DFT results

Calculations on the P21/c monoclinic phase of ZrO2 with Li dopants at 6.25% of cation sites and charge-neutralizing O vacancies at 4.69% of sites (zero external stress, random alloy modelled by one Zr30Li2O61 SQS) with r2SCAN+rVV10 yield a mean static dielectric constant at fixed strain of 18.7, a lowest principal static dielectric constant at constant strain of 16.2, an intermediate principal value of the clamped static dielectric tensor of 19.5 and a maximum principal value of the clamped static dielectric tensor (constant strain) of 20.4.
With r2SCAN+rVV10, we obtain for t-phase ZrO2 (P42/nmc) with 3.12% Sr (cation-site basis) and 1.56% compensating O vacancies (O-site basis) (on a (001) polar-phase template at -3% epitaxial strain, in its own energetically favored orientation, one Zr31SrO63 quasirandom configuration) (remark: this method missed its lab check) a mean static dielectric constant at fixed strain of 39.8, a mechanically clamped static dielectric constant in the film's thickness direction, with the fourfold axis in that direction of 20.1, a lowest principal static dielectric constant at constant strain of 20.0, an intermediate principal value of the clamped static dielectric tensor of 44.4 and a maximum principal value of the clamped static dielectric tensor (constant strain) of 54.9.
With r²SCAN, we obtain for polar o-phase ZrO2 (Pca2_1) doped with Al on 6.25% of cation sites, with 1.56% of the O sites vacant for charge compensation and a further 1.56% vacant uncompensated (zero external stress, random alloy modelled by one Zr30Al2O62 SQS) (remark: not checked against measurements) a mean static dielectric constant at fixed strain of 27.4, a one third of the trace of the optical dielectric tensor of 5.14, an εaa(0) at fixed strain, a being the long axis of 21.7, a static relative permittivity εr along the b axis at constant strain of 28.4 and an εcc(0) at fixed strain, c being the polar axis of 32.1.
Calculations on Sn-substituted HfO2 with the tetragonal P42/nmc structure and an Sn cation fraction of 18.8% (zero external stress, random alloy modelled by one Hf26Sn6O64 SQS) with r2SCAN+rVV10 (remark: this method missed its lab check; the tetragonal cell is distorted, and is tetragonal only on average) yield a mean static dielectric constant at fixed strain of 53.4, a lowest principal static dielectric constant at constant strain of 16.3, an intermediate principal value of the clamped static dielectric tensor of 50.3 and a maximum principal value of the clamped static dielectric tensor (constant strain) of 93.6.
Calculations on zirconium-alloyed rutile TiO2 containing 1 Zr in place of Ti per 8 formula units (monodomain P1 phase at 0 K, epitaxially strained in the (101) plane to match MoO2, ideal rutile parent axes, fixed-strain conditions) with PBEsol (remark: the same calculation in r2SCAN+rVV10 missed its lab check; for one orientation of the dopants; the cell is polar, so this may be a frozen ferroelectric's response; undoped rutile TiO2 comes out much too soft) yield an average static dielectric constant of 158, a static dielectric constant εs normal to the film plane of 157, an εs along a of 121, a static permittivity in the b direction of 156 and a total (ionic + electronic) dielectric constant in the c direction of 196.
Calculations on anatase TiO2 with 1 Ge for Ti in 8 formula units (stress-free, space group P-42m, the ideal anatase cell's axes a ≤ b, single domain at 0 K and fixed strain) with r2SCAN+rVV10 with PBEsol's Born charges and ε∞ (remark: this method missed its lab check) yield an average static dielectric constant of 36.8, an εs along a of 43.1, a static permittivity in the b direction of 43.1 and a total (ionic + electronic) dielectric constant in the c direction of 24.1.
With LDA, we obtain for Er-doped anatase TiO2 with 2 Er substituting for Ti and 1 oxygen vacancy per 16 formula units (lowest arrangement found, stress-free, space group Pm, the ideal anatase cell's axes a ≤ b, single domain at 0 K and fixed strain) (remark: the same calculation in r2SCAN+rVV10 missed its lab check; the anatase cell is probably only metastable; a very soft mode makes the permittivity uncertain along one axis; functionals disagree on whether it's polar; the cell is polar, so this may be a frozen ferroelectric's response) an average static dielectric constant of 71.2, an εs along a of 139, a static permittivity in the b direction of 52.2 and a total (ionic + electronic) dielectric constant in the c direction of 22.5.
With r²SCAN, we obtain for Ce-doped m-Hf0.5Zr0.5O2 (P21/c), 6.25 cat% Ce (on a (001) polar-phase template at +3% epitaxial strain, in its own energetically favored orientation, one Hf15Zr15Ce2O64 quasirandom configuration) (remark: not checked against measurements) a mean static dielectric constant at fixed strain of 20.3, a static permittivity normal to the film at fixed strain, with its long axis in the film's plane and its twofold axis in the film's plane of 22.3, a one third of the trace of the optical dielectric tensor of 4.81, a lowest principal static dielectric constant at constant strain of 17.4, an intermediate principal value of the clamped static dielectric tensor of 21.2 and a maximum principal value of the clamped static dielectric tensor (constant strain) of 22.4.
With LDA, we obtain for anatase TiO2 with 4 Ta for Ti and 1 Ti vacancy in 12 formula units (lowest arrangement found, stress-free, space group P1, the ideal anatase cell's axes a ≤ b, single domain at 0 K and fixed strain) (remark: the same calculation in r2SCAN+rVV10 missed its lab check) an average static dielectric constant of 42.7, an εs along a of 56.0, a static permittivity in the b direction of 50.7 and a total (ionic + electronic) dielectric constant in the c direction of 21.4.
Calculations on tetragonal P42/nmc ZrO2 (+2% biaxial strain relative to the polar phase's (011) plane, lowest-energy orientation for this phase) with PBEsol (remark: the same calculation in r2SCAN+rVV10 missed its lab check; linear only in small fields; functionals disagree widely) yield a mean static dielectric constant at fixed strain of 61.3, a clamped static out-of-plane κ for a fourfold axis lying in the film plane of 46.4, a lowest principal static dielectric constant at constant strain of 18.8, an intermediate principal value of the clamped static dielectric tensor of 46.4 and a maximum principal value of the clamped static dielectric tensor (constant strain) of 118.7.
Calculations on the P21/c monoclinic phase of HfO2 with Ba dopants at 3.12% of cation sites and charge-neutralizing O vacancies at 1.56% of sites (on a (001) polar-phase template at +1% epitaxial strain, in its own energetically favored orientation, one Hf31BaO63 quasirandom configuration) with r2SCAN+rVV10 (remark: not checked against measurements) yield a mean static dielectric constant at fixed strain of 18.3, a static permittivity normal to the film at fixed strain, with its long axis along the film's normal and its twofold axis in the film's plane of 15.5, a one third of the trace of the optical dielectric tensor of 4.59, a lowest principal static dielectric constant at constant strain of 15.0, an intermediate principal value of the clamped static dielectric tensor of 19.7 and a maximum principal value of the clamped static dielectric tensor (constant strain) of 20.1.
Calculations on t-phase ZrO2 (P42/nmc) with 12.5% Gd (cation-site basis) and 3.12% compensating O vacancies (O-site basis) (on a (111) polar-phase template at 0% epitaxial strain, in its own energetically favored orientation, one Zr28Gd4O62 quasirandom configuration) with PBEsol (remark: the same calculation in r2SCAN+rVV10 missed its lab check; the tetragonal cell is distorted, and is tetragonal only on average) yield a mean static dielectric constant at fixed strain of 35.1, a static ε^S33 in the film frame, fourfold axis at ~55° to the film normal of 31.6, a lowest principal static dielectric constant at constant strain of 30.6, an intermediate principal value of the clamped static dielectric tensor of 34.6 and a maximum principal value of the clamped static dielectric tensor (constant strain) of 39.9.
Calculations on polar orthorhombic (Pca21) Hf0.5Zr0.5O2 with Er on 6.25% of the cation sites and compensating vacancies on 1.56% of the O sites (zero external stress, random alloy modelled by one Hf15Zr15Er2O63 SQS) with r2SCAN+rVV10 yield a mean static dielectric constant at fixed strain of 22.8, an εaa(0) at fixed strain, a being the long axis of 19.8, a static relative permittivity εr along the b axis at constant strain of 24.0 and an εcc(0) at fixed strain, c being the polar axis of 24.5.
Calculations on monoclinic P21/c Hf0.5Zr0.5O2 with 6.25% Al substitution on the cation sublattice and, on the O sublattice, 1.56% charge-compensating plus 1.56% uncompensated vacancies (zero external stress, random alloy modelled by one Hf15Zr15Al2O62 SQS) with PBEsol (remark: not checked against measurements) yield a mean static dielectric constant at fixed strain of 19.2, a one third of the trace of the optical dielectric tensor of 5.31, a lowest principal static dielectric constant at constant strain of 15.9, an intermediate principal value of the clamped static dielectric tensor of 19.9 and a maximum principal value of the clamped static dielectric tensor (constant strain) of 21.7.
With PBEsol, we obtain for Ca-substituted perovskite SrTiO3 (4 Ca on Sr sites per 8 formula units) (one quasi-random cell, (110) film at +2% biaxial strain, space group P1, pseudocubic axes a ≤ b, single domain at 0 K and fixed strain) (remark: the same calculation in r2SCAN+rVV10 missed its lab check; the perovskite cell's tilts and polarity may come from its cation order; for one orientation of the dopants; the cell is polar, so this may be a frozen ferroelectric's response; omits the quantum motion that keeps real SrTiO3 non-polar) an average static dielectric constant of 104, a static dielectric constant εs normal to the film plane of 92.3, an εs along a of 147, a static permittivity in the b direction of 43.0 and a total (ionic + electronic) dielectric constant in the c direction of 122.
Calculations on t-phase ZrO2 (P42/nmc) with 12.5% Er (cation-site basis) and 3.12% compensating O vacancies (O-site basis) (zero external stress, random alloy modelled by one Zr28Er4O62 SQS) with r²SCAN (remark: the same calculation in r2SCAN+rVV10 missed its lab check) yield a mean static dielectric constant at fixed strain of 35.6, a lowest principal static dielectric constant at constant strain of 28.7, an intermediate principal value of the clamped static dielectric tensor of 36.6 and a maximum principal value of the clamped static dielectric tensor (constant strain) of 41.7.
Calculations on monoclinic (P21/c) ZrO2 with Al on 12.5% of the cation sites and compensating vacancies on 3.12% of the O sites, with the dopants filling adjacent cation planes in turn, normal to the polar phase's a axis (stress-free, Zr28Al4O62 cell) with LDA yield a mean static dielectric constant at fixed strain of 19.1, a lowest principal static dielectric constant at constant strain of 15.7, an intermediate principal value of the clamped static dielectric tensor of 20.2 and a maximum principal value of the clamped static dielectric tensor (constant strain) of 21.5.
Calculations on tetragonal (P42/nmc) ZrO2 with Mg on 6.25% of the cation sites and compensating vacancies on 3.12% of the O sites (clamped to the polar phase's (111) plane at 0% biaxial strain, in its own lowest orientation, one quasi-random Zr30Mg2O62 cell) with r2SCAN+rVV10 (remark: this method missed its lab check) yield a mean static dielectric constant at fixed strain of 38.1, a static ε^S33 in the film frame, fourfold axis at ~55° to the film normal of 37.5, a lowest principal static dielectric constant at constant strain of 20.6, an intermediate principal value of the clamped static dielectric tensor of 44.6 and a maximum principal value of the clamped static dielectric tensor (constant strain) of 49.2.
With r²SCAN, we obtain for monoclinic (P21/c) ZrO2 with Ca on 3.12% of the cation sites and compensating vacancies on 1.56% of the O sites (clamped to the polar phase's (001) plane at -3% biaxial strain, in its own lowest orientation, one quasi-random Zr31CaO63 cell) (remark: not checked against measurements) a mean static dielectric constant at fixed strain of 18.6, a static permittivity normal to the film at fixed strain, with its long axis along the film's normal and its twofold axis in the film's plane of 16.1, a one third of the trace of the optical dielectric tensor of 4.82, a lowest principal static dielectric constant at constant strain of 15.8, an intermediate principal value of the clamped static dielectric tensor of 19.6 and a maximum principal value of the clamped static dielectric tensor (constant strain) of 20.5.
Calculations on the P21/c monoclinic phase of Hf0.25Zr0.75O2 with Ca dopants at 3.12% of cation sites and charge-neutralizing O vacancies at 1.56% of sites (zero external stress, random alloy modelled by one Zr24Hf7CaO63 SQS) with PBEsol yield a mean static dielectric constant at fixed strain of 19.9, a lowest principal static dielectric constant at constant strain of 16.5, an intermediate principal value of the clamped static dielectric tensor of 20.8 and a maximum principal value of the clamped static dielectric tensor (constant strain) of 22.4.
With r2SCAN+rVV10, we obtain for polar orthorhombic (Pca21) ZrO2 with La on 6.25% of the cation sites, compensating vacancies on 1.56% of the O sites and uncompensated vacancies on 1.56% of the O sites (stress-free, one quasi-random Zr30La2O62 cell) (remark: not checked against measurements; the gap is narrow, which makes responses unsure) a mean static dielectric constant at fixed strain of 26.8, a one third of the trace of the optical dielectric tensor of 5.56, an εaa(0) at fixed strain, a being the long axis of 22.4, a static relative permittivity εr along the b axis at constant strain of 28.0 and an εcc(0) at fixed strain, c being the polar axis of 30.1.
With r²SCAN, we obtain for Si-substituted HfO2 with the tetragonal P42/nmc structure and an Si cation fraction of 6.25% (on a (001) polar-phase template at +2% epitaxial strain, in its own energetically favored orientation, one Hf30Si2O64 quasirandom configuration) (remark: the same calculation in r2SCAN+rVV10 missed its lab check; the tetragonal cell is distorted, and is tetragonal only on average) a mean static dielectric constant at fixed strain of 20.1, a clamped static out-of-plane κ for a fourfold axis lying in the film plane of 22.1, a lowest principal static dielectric constant at constant strain of 16.6, an intermediate principal value of the clamped static dielectric tensor of 21.1 and a maximum principal value of the clamped static dielectric tensor (constant strain) of 22.5.
Calculations on Te-doped m-ZrO2 (P21/c), 3.12 cat% Te (zero external stress, random alloy modelled by one Zr31TeO64 SQS) with LDA yield a mean static dielectric constant at fixed strain of 20.2, a lowest principal static dielectric constant at constant strain of 16.7, an intermediate principal value of the clamped static dielectric tensor of 21.3 and a maximum principal value of the clamped static dielectric tensor (constant strain) of 22.6.
With r²SCAN, we obtain for monoclinic (P21/c) Hf0.5Zr0.5O2 with La on 6.25% of the cation sites and Ta on 6.25% of the cation sites (stress-free, one quasi-random Hf14Zr14La2Ta2O64 cell) a mean static dielectric constant at fixed strain of 20.8, a lowest principal static dielectric constant at constant strain of 16.8, an intermediate principal value of the clamped static dielectric tensor of 21.6 and a maximum principal value of the clamped static dielectric tensor (constant strain) of 23.8.
With PBEsol, we obtain for Hf-substituted anatase TiO2 (1 Hf on Ti sites per 8 formula units) ((001) film at +2% biaxial strain, space group P2, the ideal anatase cell's axes a ≤ b, single domain at 0 K and fixed strain) (remark: the same calculation in r2SCAN+rVV10 missed its lab check; the cell is polar, so this may be a frozen ferroelectric's response) an average static dielectric constant of 75.6, a static dielectric constant εs normal to the film plane of 34.5, an εs along a of 96.1, a static permittivity in the b direction of 96.1 and a total (ionic + electronic) dielectric constant in the c direction of 34.6.
With LDA, we obtain for t-phase Hf0.5Zr0.5O2 (P42/nmc) with 6.25% Ga (cation-site basis) and 1.56% compensating O vacancies (O-site basis) (on a (001) polar-phase template at 0% epitaxial strain, in its own energetically favored orientation, one Hf15Zr15Ga2O63 quasirandom configuration) (remark: the same calculation in r2SCAN+rVV10 missed its lab check; the tetragonal cell is distorted, and is tetragonal only on average) a mean static dielectric constant at fixed strain of 40.0, a clamped static out-of-plane κ for a fourfold axis lying in the film plane of 49.4, a lowest principal static dielectric constant at constant strain of 19.6, an intermediate principal value of the clamped static dielectric tensor of 48.4 and a maximum principal value of the clamped static dielectric tensor (constant strain) of 52.2.
With r²SCAN, we obtain for polar orthorhombic (Pca21) Hf0.5Zr0.5O2 with Sr on 3.12% of the cation sites and compensating vacancies on 1.56% of the O sites ((111) epitaxial film, +2% biaxial strain, alloy modeled by one Zr16Hf15SrO63 SQS) (remark: not checked against measurements) a mean static dielectric constant at fixed strain of 26.7, a clamped out-of-plane dielectric constant of the film (static) of 25.2, a one third of the trace of the optical dielectric tensor of 4.80, an εaa(0) at fixed strain, a being the long axis of 22.2, a static relative permittivity εr along the b axis at constant strain of 28.5 and an εcc(0) at fixed strain, c being the polar axis of 29.5.
With LDA, we obtain for m-phase Hf0.5Zr0.5O2 (P21/c) containing aluminum at 12.5% and tungsten at 6.25% of all cations (zero external stress, random alloy modelled by one Hf13Zr13Al4W2O64 SQS) a mean static dielectric constant at fixed strain of 19.7, a lowest principal static dielectric constant at constant strain of 15.6, an intermediate principal value of the clamped static dielectric tensor of 20.1 and a maximum principal value of the clamped static dielectric tensor (constant strain) of 23.5.
Calculations on anatase TiO2 co-doped with 2 Al on Ti and 2 Cl on O sites per 8 formula units (energetically most favorable arrangement found, stress-free cell (P-1), referred to ideal anatase axes with a ≤ b, mechanically clamped single-domain response at 0 K) with LDA (remark: the same calculation in r2SCAN+rVV10 missed its lab check) yield an average static dielectric constant of 20.4, an εs along a of 21.0, a static permittivity in the b direction of 26.5 and a total (ionic + electronic) dielectric constant in the c direction of 13.8.
With r2SCAN+rVV10 with PBEsol's Born charges and ε∞, we obtain for rutile TiO2 with 2 Y for Ti and 1 O vacancy in 12 formula units (lowest arrangement found, stress-free, space group P1, the ideal rutile cell's axes a ≤ b, single domain at 0 K and fixed strain) (remark: this method missed its lab check; the rutile cell can't hold a distortion that may lower it; functionals disagree on whether it's polar; the soft mode is very sensitive to the pseudopotentials; the cell is polar, so this may be a frozen ferroelectric's response; undoped rutile TiO2 comes out much too soft) an average static dielectric constant of 45.7, an εs along a of 41.5, a static permittivity in the b direction of 45.5 and a total (ionic + electronic) dielectric constant in the c direction of 50.2.
With LDA, we obtain for monoclinic (P21/c) HfO2 with Sc on 6.25% of the cation sites and compensating vacancies on 1.56% of the O sites (clamped to the polar phase's (111) plane at +2% biaxial strain, in its own lowest orientation, one quasi-random Hf30Sc2O63 cell) (remark: not checked against measurements) a mean static dielectric constant at fixed strain of 18.2, an ε⊥ at constant strain (long axis ≈55°, twofold axis ≈55° to the film normal, normal within the obtuse monoclinic angle) of 18.7, a one third of the trace of the optical dielectric tensor of 5.10, a lowest principal static dielectric constant at constant strain of 15.5, an intermediate principal value of the clamped static dielectric tensor of 19.2 and a maximum principal value of the clamped static dielectric tensor (constant strain) of 20.0.
Calculations on Pca2₁ ZrO2 with La on 6.25% and Ta on 6.25% of the cation sites (zero external stress, random alloy modelled by one Zr28La2Ta2O64 SQS) with PBEsol yield a mean static dielectric constant at fixed strain of 28.3, an εaa(0) at fixed strain, a being the long axis of 24.0, a static relative permittivity εr along the b axis at constant strain of 31.2 and an εcc(0) at fixed strain, c being the polar axis of 29.6.